First-principles data

| crystal | space group | case | functional | remark | result | lab value |
|---|---|---|---|---|---|---|
| cubic Rh7Sc4Ge6 | Im-3m, no. 229 | gallium atom occupying a germanium lattice site, 1/12 substitution | hybrid DFT (HSE06) | - | density of states within about 0.4 eV of the Fermi level 0.340 states/eV per atom | - |
| rhombohedral MnC2O6 | R-3, no. 148 | sheet, layer count 4 | DFT (r2SCAN) | - | ionization potential 8.08 eV | - |
| Hf4ZrC2N3 | C2/m | - | PET-OMAD-S (machine-learned potential) | - | bulk modulus 242 GPa | - |
| cubic Fe3CaO4 | Pm-3m, no. 221 | - | RPA@r²SCAN | doubtful: the cell and its end members may not have kept one structure | energy of mixing from CaO and FeO in the Fm-3m structure 104.9 meV/atom | - |
| tetragonal Mg2SiTe4 | I-42m, no. 121 | - | hybrid DFT (HSE06) | - | calculated widest gap near the Fermi level 2.366 eV; calculated gap between filled and empty levels 2.366 eV | - |
| tetragonal AuIr2Si2 | I4/mmm, no. 139 | - | r²SCAN+SOC | - | density of states within about 0.4 eV of the Fermi level 0.197 states/eV per atom | - |
| rhombohedral FeLa2LiO6 | R-3, no. 148 | - | RS-DDH | not the ground state | calculated widest gap near the Fermi level 2.141 eV; calculated gap between filled and empty levels 2.141 eV; largest spin moment on one atom 2.671 μB | - |
| rhombohedral Ti2MgCaO6 | R3, no. 146 | gallium atom occupying a magnesium lattice site, 1/4 substitution | DFT (LDA) | - | net spin moment of the cell 0.983 μB; largest spin moment on one atom 0.143 μB | - |
| CdGaAsS | R3m | (11-20) surface, 16.2 Å film | MS-B86bl | - | electron affinity 3.92 eV | - |
| tetragonal GaZnAu2Sr (100) surface | I-4m2, no. 119 | d_slab = 8.6 Å | DFT (r2SCAN) | - | calculated band gap 0.00 eV | - |
| Ti4Mo3 | C2/m | (110) surface, 8.0 Å film | DFT (PBEsol) | - | work function 3.51 eV | - |
| HfNi6Ge6 | P6/mmm | (10-11) surface, 11.4 Å film | DFT (r2SCAN) | - | surface energy 1.33 J/m² | - |
| trigonal ordered Cd0.75Hg0.25Te (11-20) surface | P3m1, no. 156 | d_slab = 6.9 Å | hybrid DFT (HSE06) | - | calculated smallest direct gap 2.299 eV | Cd0.75Hg0.25Te (alloy, F-43m): optical gap = 1.15 eV (film, electrodeposited as x = 0.72, annealed at 300 C with Hg loss, optical absorption) |
| tetragonal Zn3NiZr4 (110) surface | P4/mmm, no. 123 | d_slab = 4.6 Å | DFT (PBEsol) | - | density of states within about 0.2 eV of the Fermi level 1.075 states/eV per atom | - |
| Sc14Hf14Ir19Pd2 | P1 | far pair | hybrid DFT (HSE06) | - | density of states within about 0.4 eV of the Fermi level 0.256 states/eV per atom | - |
| monoclinic MoV10 | C2/m, no. 12 | - | MACE-MPA-0 (machine-learned potential) | - | energy of formation -0.03 eV per atom | - |
| cubic WV4Zr | F-43m, no. 216 | neutral vanadium-on-tungsten antisite, vs. pure elements, 24 atoms/cell | DFT (r2SCAN) | - | defect formation energy 0.79 eV | - |
| orthorhombic Ga4InAs4Sb (100) surface | Imm2, no. 44 | d_slab = 6.2 Å | hybrid DFT (HSE06) | - | surface energy 0.63 J/m² | - |
| orthorhombic Zn2CaSb2 (110) surface | Amm2, no. 38 | d_slab = 12.2 Å | DFT (LDA) | doubtful: it includes the strain energy of another functional's geometry | surface energy 0.79 J/m² | - |
| hexagonal ScLaO3 (11-20) surface | P-6m2, no. 187 | d_slab = 17.8 Å | TPSS | - | ionization potential 4.84 eV | - |
| tetragonal B3N2P (100) surface | I-4m2, no. 119 | d_slab = 4.2 Å | PBEsol+D3(BJ) | doubtful | work function 5.23 eV | - |
| tetragonal CrMo4Ta3 (110) surface | P4/mmm, no. 123 | d_slab = 11.1 Å | DFT (r2SCAN) | - | mean distance to the nearest neighbour 2.649 Å; distance between the film's outermost nuclei 9.082 Å; shortest distance between two atoms 2.410 Å | - |
| orthorhombic InZnCa | Pnma, no. 62 | - | optB88-vdW | - | density of states within about 0.4 eV of the Fermi level 0.433 states/eV per atom | - |
| rhombohedral Bi3GaAg3S8 | R-3m, no. 166 | neutral silver-on-sulfur antisite (6-fold site), 30-site supercell | r²SCAN+D3(BJ)-ATM | - | density of states within about 0.4 eV of the Fermi level 0.220 states/eV per atom | - |
| orthorhombic Ga2Zn5La | Immm, no. 71 | aluminum atom occupying a gallium lattice site, 1/8 substitution | r²SCAN+D3(BJ)-ATM | doubtful: it includes the strain energy of another functional's geometry | substitution energy 0.31 eV | - |
| Co2GaSn3 | Fmm2 | - | DFT (LDA) | - | calculated band gap 0.00 eV | - |
| tetragonal LiKTe | P4/nmm, no. 129 | - | DFT (PBEsol) | - | mean electron mass 0.24 electron masses | - |
| cubic TlPd3H | Pm-3m, no. 221 | - | PBEsol+DMFT | - | largest lasting moment of a d shell in the paramagnet 0.014 μB; largest instantaneous moment of a d shell 0.676 μB | - |
| monoclinic Mg3SSe2 (010) surface | Cc, no. 9 | d_slab = 6.2 Å | DFT (LDA) | - | electron affinity 3.55 eV | - |
| cubic Cr4InAuS8 | F-43m, no. 216 | neutral sulfur monovacancy (next to 3 Cr and 1 In), 28-site supercell | PBEsol+DMFT | - | largest lasting moment of a d shell in the paramagnet 3.215 μB; largest instantaneous moment of a d shell 3.418 μB | - |
| monoclinic NiPdPt2Fe2 (010) surface | Cm, no. 8 | d_slab = 5.7 Å | DFT (PBEsol) | - | work function 5.08 eV | - |
| rhombohedral CuPdBaSi (11-20) surface | R3m, no. 160 | d_slab = 8.4 Å | PET-OMat-S (machine-learned potential) | - | surface energy 0.75 J/m² | - |